Relaxed structures from a DFT study of the ligand transfer F* + Ga(CH3)3 → CH3* + GaF(CH3)2, which hands CH3 to a top Si atom (originally bonded to 3 O and 1 F) on amorphous SiO2 with 4.1 F per nm²

They can include metastable forms and reference structures, such as a clean host or a free molecule. Learned potentials proposed many of the starting structures, and made any amorphous part.

A slab (C3F6GaH15O54Si29), relaxed in r2SCAN+rVV10 with the first 43 atoms held:
108
Lattice="12.0481 0 0 -0.1842 12.0409 0 0 0 27.5" pbc="T T F"
H 6.495 8.504 6
H 1.397 2.37 6.221
H 5.891 4.253 6.189
H 11.44 11.547 6.235
O 0.269 11.591 6.618
O 0.771 2.226 6.933
O 8.161 3.645 7.092
H 10.633 4.226 7.212
Si 6.606 3.958 7.436
Si 6.571 8.685 7.449
Si 0.771 0.764 7.654
O 7.192 10.182 7.743
H 2.94 4.14 7.884
Si 9.444 3.98 8.027
O 5.941 2.668 8.148
O 7.549 7.546 8.092
O 5.076 8.57 8.086
O 2.237 0.405 8.21
O 6.488 5.182 8.481
O 9.145 0.083 8.704
O 11.695 0.874 8.784
O 9.067 5.368 8.81
O 3.884 10.753 8.875
O 9.703 2.679 8.951
Si 7.654 6.183 8.968
Si 7.948 10.878 9
Si 3.326 0.06 9.347
Si 10.2 1.178 9.301
Si 2.994 4.342 9.335
Si 4.285 9.267 9.312
Si 5.335 2.545 9.649
O 8.806 9.659 9.647
O 4.435 1.199 9.654
O 2.707 5.875 9.705
O 2.968 8.441 9.835
O 4.384 3.811 9.963
O 1.833 3.47 10.075
O 6.863 11.426 10.101
O 7.36 6.45 10.524
O 5.329 9.28 10.562
Si 2.962 7.071 10.73
O 2.308 11.819 10.685
O 6.532 2.605 10.753
O 10.302 1.102 10.919
Si 9.236 9.62 11.225
O 11.593 3.334 11.383
O 4.446 6.921 11.362
Si 1.159 3.302 11.527
O 8.939 3.234 11.621
O 9.224 8.064 11.61
O 10.674 10.267 11.576
Si 7.017 11.506 11.71
Si 10.341 2.445 11.847
O 1.759 7.092 11.81
Si 7.989 7.055 11.886
Si 5.265 8.238 11.851
Si 7.556 2.474 11.962
O 7.842 0.885 12.125
O 1.652 1.898 12.142
O 8.087 10.365 12.109
Si 2.112 0.348 12.16
O 1.55 4.549 12.482
O 6.702 7.845 12.486
O 5.609 11.347 12.478
O 11.454 6.133 12.678
O 0.677 11.526 12.727
Si 1.027 6.045 12.816
O 8.706 5.986 12.864
O 4.349 8.848 13.026
Si 11.336 10.748 12.989
O 3.424 0.274 13.115
O 10.445 2.081 13.41
O 7.03 2.943 13.415
H 5.518 5.183 13.521
Si 10.138 6.087 13.636
Si 4.671 11.858 13.71
O 10.234 11.592 13.829
O 11.645 9.432 13.877
H 4.07 5.915 14.213
H 4.253 4.177 14.252
C 4.807 5.115 14.345
O 1.458 6.411 14.324
O 5.672 0.974 14.486
Si 9.954 0.959 14.463
F 10.241 4.773 14.496
O 10.162 7.373 14.606
Si 4.16 9.113 14.599
Si 6.978 1.903 14.663
O 8.369 1.075 14.809
O 4.404 10.69 14.799
Si 11.072 8.593 15.132
O 2.698 8.654 15.069
H 7.604 6.834 15.449
F 5.226 8.312 15.438
Si 1.706 7.462 15.517
F 10.725 1.184 15.809
F 6.766 2.76 15.967
H 8.214 5.28 16.034
O 0.291 8.074 15.984
Ga 5.67 5.296 16.113
F 10.181 9.495 16.052
C 7.471 6.063 16.209
F 2.35 6.699 16.723
H 7.679 6.501 17.186
H 3.767 4.285 17.536
C 4.706 4.8 17.741
H 4.478 5.694 18.325
H 5.332 4.158 18.364

A slab (C3F6GaH15O54Si29), relaxed in r2SCAN+rVV10 with the first 43 atoms held:
108
Lattice="12.0481 0 0 -0.1842 12.0409 0 0 0 27.5" pbc="T T F"
H 6.495 8.504 6
H 1.397 2.37 6.221
H 5.891 4.253 6.189
H 11.44 11.547 6.235
O 0.269 11.591 6.618
O 0.771 2.226 6.933
O 8.161 3.645 7.092
H 10.633 4.226 7.212
Si 6.606 3.958 7.436
Si 6.571 8.685 7.449
Si 0.771 0.764 7.654
O 7.192 10.182 7.743
H 2.94 4.14 7.884
Si 9.444 3.98 8.027
O 5.941 2.668 8.148
O 7.549 7.546 8.092
O 5.076 8.57 8.086
O 2.237 0.405 8.21
O 6.488 5.182 8.481
O 9.145 0.083 8.704
O 11.695 0.874 8.784
O 9.067 5.368 8.81
O 3.884 10.753 8.875
O 9.703 2.679 8.951
Si 7.654 6.183 8.968
Si 7.948 10.878 9
Si 3.326 0.06 9.347
Si 10.2 1.178 9.301
Si 2.994 4.342 9.335
Si 4.285 9.267 9.312
Si 5.335 2.545 9.649
O 8.806 9.659 9.647
O 4.435 1.199 9.654
O 2.707 5.875 9.705
O 2.968 8.441 9.835
O 4.384 3.811 9.963
O 1.833 3.47 10.075
O 6.863 11.426 10.101
O 7.36 6.45 10.524
O 5.329 9.28 10.562
Si 2.962 7.071 10.73
O 2.308 11.819 10.685
O 6.532 2.605 10.753
O 10.302 1.102 10.919
Si 9.238 9.621 11.226
O 11.587 3.341 11.376
O 4.442 6.924 11.369
Si 1.153 3.298 11.522
O 8.938 3.234 11.623
O 9.228 8.064 11.606
O 10.676 10.264 11.587
Si 7.015 11.506 11.711
Si 10.341 2.446 11.846
O 1.748 7.09 11.8
Si 7.989 7.059 11.885
Si 5.264 8.242 11.855
Si 7.554 2.475 11.963
O 7.84 0.886 12.128
O 1.635 1.892 12.137
O 8.09 10.368 12.109
Si 2.11 0.346 12.16
O 1.552 4.543 12.476
O 6.707 7.858 12.479
O 5.608 11.344 12.479
O 11.458 6.13 12.71
O 0.684 11.516 12.733
Si 1.033 6.039 12.813
O 8.704 6.002 12.88
O 4.354 8.851 13.035
Si 11.34 10.743 12.999
O 3.429 0.29 13.103
O 10.454 2.081 13.408
O 7.027 2.948 13.414
H 4.867 4.622 13.534
Si 10.134 6.093 13.656
Si 4.668 11.865 13.708
O 10.241 11.593 13.841
O 11.651 9.425 13.887
H 4.223 6.123 14.167
O 1.504 6.396 14.31
C 4.921 5.307 14.382
H 5.923 5.738 14.433
O 5.681 0.973 14.48
Si 9.963 0.965 14.466
F 10.208 4.783 14.524
O 10.16 7.372 14.639
Si 4.202 9.118 14.614
Si 6.981 1.908 14.663
O 8.378 1.091 14.812
O 4.383 10.706 14.798
H 2.845 2.733 14.896
O 2.765 8.611 15.123
Si 11.101 8.581 15.148
F 5.32 8.379 15.43
Si 1.748 7.428 15.517
F 10.733 1.195 15.811
C 3.139 2.923 15.93
F 6.742 2.759 15.965
O 0.331 8.042 15.976
Ga 4.391 4.433 16.072
F 10.242 9.484 16.096
H 3.591 2.012 16.334
H 2.238 3.115 16.517
F 2.365 6.603 16.704
H 5.439 6.095 17.719
C 5.057 5.076 17.791
H 5.872 4.434 18.132
H 4.276 5.048 18.552

A slab (C3F6GaH15O54Si29), relaxed in r2SCAN+rVV10 with the first 43 atoms held:
108
Lattice="12.0481 0 0 -0.1842 12.0409 0 0 0 27.5" pbc="T T F"
H 6.495 8.504 6
H 1.397 2.37 6.221
H 5.891 4.253 6.189
H 11.44 11.547 6.235
O 0.269 11.591 6.618
O 0.771 2.226 6.933
O 8.161 3.645 7.092
H 10.633 4.226 7.212
Si 6.606 3.958 7.436
Si 6.571 8.685 7.449
Si 0.771 0.764 7.654
O 7.192 10.182 7.743
H 2.94 4.14 7.884
Si 9.444 3.98 8.027
O 5.941 2.668 8.148
O 7.549 7.546 8.092
O 5.076 8.57 8.086
O 2.237 0.405 8.21
O 6.488 5.182 8.481
O 9.145 0.083 8.704
O 11.695 0.874 8.784
O 9.067 5.368 8.81
O 3.884 10.753 8.875
O 9.703 2.679 8.951
Si 7.654 6.183 8.968
Si 7.948 10.878 9
Si 3.326 0.06 9.347
Si 10.2 1.178 9.301
Si 2.994 4.342 9.335
Si 4.285 9.267 9.312
Si 5.335 2.545 9.649
O 8.806 9.659 9.647
O 4.435 1.199 9.654
O 2.707 5.875 9.705
O 2.968 8.441 9.835
O 4.384 3.811 9.963
O 1.833 3.47 10.075
O 6.863 11.426 10.101
O 7.36 6.45 10.524
O 5.329 9.28 10.562
Si 2.962 7.071 10.73
O 2.308 11.819 10.685
O 6.532 2.605 10.753
O 10.302 1.102 10.919
Si 9.238 9.621 11.226
O 11.589 3.34 11.38
O 4.443 6.924 11.366
Si 1.155 3.298 11.524
O 8.939 3.234 11.626
O 9.229 8.064 11.606
O 10.676 10.264 11.586
Si 7.016 11.506 11.711
Si 10.342 2.445 11.847
O 1.75 7.089 11.803
Si 7.99 7.06 11.885
Si 5.265 8.241 11.855
Si 7.554 2.475 11.963
O 7.84 0.886 12.128
O 1.639 1.892 12.139
O 8.091 10.368 12.108
Si 2.111 0.346 12.161
O 1.555 4.542 12.478
O 6.708 7.859 12.478
O 5.609 11.344 12.479
O 11.461 6.13 12.713
O 0.683 11.516 12.733
Si 1.037 6.038 12.817
O 8.705 6.003 12.88
O 4.354 8.851 13.034
Si 11.339 10.743 12.999
O 3.428 0.288 13.106
O 10.452 2.08 13.409
O 7.026 2.948 13.414
H 4.778 4.636 13.485
Si 10.135 6.093 13.656
Si 4.669 11.862 13.709
O 10.24 11.591 13.841
O 11.65 9.424 13.886
H 4.215 6.146 14.176
C 4.915 5.319 14.327
H 5.924 5.734 14.292
O 1.507 6.393 14.314
O 5.68 0.971 14.481
Si 9.96 0.963 14.467
F 10.207 4.782 14.524
O 10.161 7.372 14.64
Si 4.205 9.115 14.614
Si 6.979 1.905 14.661
O 8.375 1.089 14.812
O 4.387 10.702 14.8
H 3.117 2.564 15.038
O 2.769 8.608 15.124
Si 11.102 8.581 15.149
F 5.326 8.375 15.427
Si 1.75 7.427 15.519
F 10.728 1.191 15.814
F 6.74 2.763 15.961
C 3.253 2.967 16.044
O 0.333 8.043 15.975
Ga 4.531 4.459 16.063
F 10.242 9.484 16.096
H 2.278 3.322 16.393
H 3.557 2.158 16.711
F 2.364 6.607 16.712
H 6.207 5.759 17.497
C 5.319 5.162 17.707
H 4.598 5.802 18.221
H 5.59 4.356 18.39

A slab (CF5H9O54Si29), relaxed in r2SCAN+rVV10 with the first 43 atoms held:
98
Lattice="12.0481 0 0 -0.1842 12.0409 0 0 0 27.5" pbc="T T F"
H 6.495 8.504 6
H 1.397 2.37 6.221
H 5.891 4.253 6.189
H 11.44 11.547 6.235
O 0.269 11.591 6.618
O 0.771 2.226 6.933
O 8.161 3.645 7.092
H 10.633 4.226 7.212
Si 6.606 3.958 7.436
Si 6.571 8.685 7.449
Si 0.771 0.764 7.654
O 7.192 10.182 7.743
H 2.94 4.14 7.884
Si 9.444 3.98 8.027
O 5.941 2.668 8.148
O 7.549 7.546 8.092
O 5.076 8.57 8.086
O 2.237 0.405 8.21
O 6.488 5.182 8.481
O 9.145 0.083 8.704
O 11.695 0.874 8.784
O 9.067 5.368 8.81
O 3.884 10.753 8.875
O 9.703 2.679 8.951
Si 7.654 6.183 8.968
Si 7.948 10.878 9
Si 3.326 0.06 9.347
Si 10.2 1.178 9.301
Si 2.994 4.342 9.335
Si 4.285 9.267 9.312
Si 5.335 2.545 9.649
O 8.806 9.659 9.647
O 4.435 1.199 9.654
O 2.707 5.875 9.705
O 2.968 8.441 9.835
O 4.384 3.811 9.963
O 1.833 3.47 10.075
O 6.863 11.426 10.101
O 7.36 6.45 10.524
O 5.329 9.28 10.562
Si 2.962 7.071 10.73
O 2.308 11.819 10.685
O 6.532 2.605 10.753
O 10.302 1.105 10.918
Si 9.239 9.623 11.225
O 11.588 3.341 11.381
O 4.442 6.919 11.375
Si 1.155 3.302 11.525
O 8.935 3.235 11.633
O 9.224 8.066 11.608
O 10.679 10.266 11.573
Si 7.018 11.508 11.711
Si 10.34 2.447 11.848
O 1.753 7.087 11.804
Si 7.989 7.058 11.886
Si 5.261 8.244 11.853
Si 7.55 2.475 11.969
O 7.842 0.887 12.123
O 1.641 1.894 12.139
O 8.09 10.368 12.108
Si 2.113 0.347 12.161
O 1.555 4.545 12.48
O 6.698 7.845 12.485
O 5.611 11.349 12.478
O 11.467 6.135 12.727
O 0.686 11.517 12.729
Si 1.045 6.045 12.835
O 8.707 5.995 12.871
O 4.34 8.86 13.018
Si 11.345 10.736 12.988
O 3.428 0.286 13.111
O 10.456 2.078 13.409
O 7.016 2.941 13.421
Si 10.133 6.099 13.657
Si 4.672 11.861 13.711
O 10.248 11.584 13.83
O 11.65 9.414 13.866
O 1.529 6.389 14.327
O 5.673 0.973 14.492
Si 9.961 0.951 14.456
F 10.203 4.793 14.535
O 10.132 7.386 14.628
Si 4.15 9.118 14.595
Si 6.984 1.897 14.673
O 8.376 1.06 14.788
O 4.397 10.696 14.798
Si 11.097 8.581 15.134
O 2.699 8.654 15.08
F 5.238 8.316 15.406
Si 1.761 7.41 15.576
F 10.725 1.181 15.807
F 6.8 2.723 15.99
O 0.305 8.027 15.968
F 10.237 9.504 16.068
H 3.457 6.076 16.715
C 2.505 6.531 16.995
H 1.842 5.742 17.352
H 2.69 7.219 17.82
